Crystal	Symmetry	Case	Functional	Result
Cr5W	Cmmm, #65	-	PBEsol	near-Fermi-level density of states (DOS, window half-width ≈ 0.4 eV) 0.762 states/eV per atom
FeCoC	P2/m	1 + 1 superlattice	PBEsol	E_f 0.0 eV/atom
Ba2Sr2SbBiO	Cm	2 + 2 superlattice	MACE-MPA-0 (machine-learned potential)	atomic volume 35 Å^3/atom
Pd2Zr2La	I4/mmm, #139	-	PBEsol	near-Fermi-level density of states (DOS, window half-width ≈ 0.4 eV) 0.879 states/eV per atom
Zn4S2SeTe	I-4, #82	-	Stillinger-Weber (force field)	VRH shear modulus G 34.96 GPa; Young's modulus (Voigt–Reuss–Hill average) 91.80 GPa; C11 117.4 GPa; C12 63.44 GPa; C13 64.17 GPa; C33 117.6 GPa
Sc3GeS2	Immm, #71	-	SevenNet-0 (machine-learned potential)	incompressibility 84 GPa
Cd2ZnNb	P4/mmm, #123	-	PET-OMat-S (machine-learned potential)	atomic volume 19 Å^3/atom
AlGaN2	P3m1	1 + 1 superlattice	HSE06	incompressibility 160 GPa